TlLuMo2O8 [P-3m1, no. 164] by r²SCAN => theoretical E_gap 4.18 eV
TiReGe [P-62m, no. 189] by r²SCAN => net magnetization 0.00 μ_B/atom
ScS2 [Pa-3, no. 205] by GGA-PBE => net magnetization 0.00 μ_B/atom
ZnB2S4 [I-4] by r²SCAN => ρ 3.25 g/cm^3, decomposition energy (negative if stable) 34 meV atom⁻¹, E_coh 4.27 eV per atom